Simulation summary

crystal; space group; case; method; remark; result
(2×1) Si(100) with F on every dimer atom, one each; -; "etch step (*Ge)2(*GeF)SiF + F2(g) → (*Ge)2SiF2 + *GeF2 (F2 breaking the Si-Ge dimer bond; Ge in place of three of the site's Si neighbours), simulation cell with a 1.18 nm² cross-section parallel to the surface"; r2SCAN+rVV10; -; ZPE correction to the reaction energy (separated reactants → product) 0.07 eV
monoclinic HfO2; P21/c; carbon substitutional on oxygen, 4e site, 3 Hf + 1 O neighbors, mean distance 2.19 Å; r2SCAN; the spin is unsure; no. of unpaired e⁻ (charge -2) 0.0